DFT results

Q: What does RPBE//r²SCAN+rVV10 give for the removal of one surface atom as MoBr3(g) on initially bare Mo(110), after adsorbing 14.3 Br per nm² (0.84 nm² cell) (remark: not checked against measurements; a rebuilt layer, which a real surface needn't reach; an upper bound)?
A: The removal energy (at the easiest site found, with any ligands taken from the surface) is 0.03 eV.

Task: estimate the RPBE//r²SCAN+rVV10 result for the removal of one surface atom as SiF4(g) on rearranged form of amorphous SiO2 with OH, after adsorbing 5.5 HF per nm² (1.45 nm² cell) (remark: not checked against measurements; a rebuilt layer, which a real surface needn't reach; an upper bound; one patch of a glass that a learned potential made).
Answer: removal energy (at the easiest site found, with any ligands taken from the surface) 2.26 eV

Q: What does r²SCAN+rVV10 give for the removal of one surface atom as PCl3(g) on initially bare InP(110), after adsorbing 4.1 HCl per nm² (1.47 nm² cell) (remark: not checked against measurements; an upper bound)?
A: The removal energy (at the easiest site found, with any ligands taken from the surface) is 6.02 eV.

Q: What does RPBE//r²SCAN+rVV10 give for the removal of one surface atom as H2O(g) on initially pristine wurtzite ZnO(10-10) with HF adsorbed at 6.0 nm⁻² (simulation cell with a 1.34 nm² cross-section parallel to the surface) (remark: not checked against measurements; a rebuilt layer, which a real surface needn't reach; an upper bound)?
A: The removal energy (at the easiest site found, with any ligands taken from the surface) is 0.95 eV.

Q: What does r²SCAN+rVV10 give for the removal of one surface atom as TiF4(g) on initially bare TiN(100) with 8.4 N per nm² removed and 3 F put in place of each (simulation cell with a 0.71 nm² cross-section parallel to the surface) (remark: not checked against measurements; a rebuilt layer, which a real surface needn't reach; an upper bound)?
A: The removal energy (at the easiest site found, with any ligands taken from the surface) is 2.66 eV.

Task: estimate the RPBE//r²SCAN+rVV10 result for the removal of one surface atom as Ni(g) on H-adsorbed Ni(111) (θ = 4.8 H/nm², initially adsorbate-free surface) (simulation cell with a 0.62 nm² cross-section parallel to the surface) (remark: not checked against measurements; an upper bound; its electronic state is in doubt).
Answer: removal energy (at the easiest site found, with any ligands taken from the surface) 5.08 eV

Q: What does rev-vdW-DF2//r²SCAN+rVV10 give for the removal of one surface atom as GaCl3(g) on initially bare GaN(10-10) with 3.0 N per nm² removed and 3 Cl put in place of each (simulation cell with a 0.99 nm² cross-section parallel to the surface) (remark: not checked against measurements; a rebuilt layer, which a real surface needn't reach; an upper bound)?
A: The removal energy (at the easiest site found, with any ligands taken from the surface) is 2.75 eV.

Task: estimate the rev-vdW-DF2//r²SCAN+rVV10 result for the removal of one surface atom as AlF3(g) on AlN(0001), with NH2 on three in four of the top Al atoms and NH3 on the rest, after adsorbing 8.0 HF per nm² (1.00 nm² cell) (remark: not checked against measurements; an upper bound; the polar slab has an unscreened field).
Answer: removal energy (at the easiest site found, with any ligands taken from the surface) 6.83 eV

Task: estimate the rev-vdW-DF2//r²SCAN+rVV10 result for the removal of one surface atom as TiF4(g) on initially bare (110) surface of rutile TiO2 after exchanging 3.5 oxygen atoms per square nanometer for 2 fluorine atoms apiece (simulation cell with a 1.15 nm² cross-section parallel to the surface) (remark: not checked against measurements; an upper bound; sensitive to the slab's thickness).
Answer: removal energy (at the easiest site found, with any ligands taken from the surface) 3.24 eV

Q: What does r²SCAN+rVV10 give for the removal of one surface atom as PtBr4(g) on Br-adsorbed Pt(111) (θ = 7.5 Br/nm², initially adsorbate-free surface) (simulation cell with a 0.80 nm² cross-section parallel to the surface) (remark: not checked against measurements; a rebuilt layer, which a real surface needn't reach; an upper bound)?
A: The removal energy (at the easiest site found, with any ligands taken from the surface) is 5.50 eV.

Q: What does HSE06//r²SCAN+rVV10 give for the removal of one surface atom as H2O(g) on initially bare bixbyite In2O3(111), after adsorbing 3.4 HF per nm² (1.78 nm² cell) (remark: not checked against measurements; a rebuilt layer, which a real surface needn't reach; an upper bound)?
A: The removal energy (at the easiest site found, with any ligands taken from the surface) is 1.13 eV.

Q: What does r²SCAN+rVV10 give for the removal of one surface atom as H2O(g) on amorphous HfO2, initial OH coverage 6.7 nm⁻², adsorbed HCl amount 6.7 nm⁻² (simulation cell with a 1.20 nm² cross-section parallel to the surface) (remark: not checked against measurements; a rebuilt layer, which a real surface needn't reach; an upper bound; one patch of a glass that a learned potential made)?
A: The removal energy (at the easiest site found, with any ligands taken from the surface) is 0.69 eV.

Q: What does HSE06//r²SCAN+rVV10 give for the removal of one surface atom as SiH2(g) on silicon (100) surface, initially bare with p(2×2) buckled dimers, with 3.4 × 10¹⁴ H atoms/cm² adsorbed (simulation cell with a 1.18 nm² cross-section parallel to the surface) (remark: not checked against measurements; an upper bound)?
A: The removal energy (at the easiest site found, with any ligands taken from the surface) is 6.48 eV.

Task: estimate the RPBE//r²SCAN+rVV10 result for the removal of one surface atom as NiO(g) on NiAl(110) surface carrying 8.7 adsorbed oxygen atoms per nm², with no adsorbates beforehand (simulation cell with a 0.92 nm² cross-section parallel to the surface) (remark: not checked against measurements; a rebuilt layer, which a real surface needn't reach; an upper bound; r2SCAN+rVV10's magnetism here may be an artefact).
Answer: removal energy (at the easiest site found, with any ligands taken from the surface) 6.00 eV

Q: What does HSE06//r²SCAN+rVV10 give for the removal of one surface atom as ZrCl4(g) on hydroxylated monoclinic ZrO2 (-111) slab, 4.5 bridging OH per nm², 4.5 OH per nm² replaced by Cl (simulation cell with a 1.33 nm² cross-section parallel to the surface) (remark: not checked against measurements; an upper bound)?
A: The removal energy (at the easiest site found, with any ligands taken from the surface) is 7.00 eV.

Q: What does r²SCAN+rVV10 give for the removal of one surface atom as Ti(g) on rearranged form of bare C54-TiSi2(001), after adsorbing 0.6 H per nm² (simulation cell with a 1.57 nm² cross-section parallel to the surface) (remark: not checked against measurements; an upper bound)?
A: The removal energy (at the easiest site found, with any ligands taken from the surface) is 6.91 eV.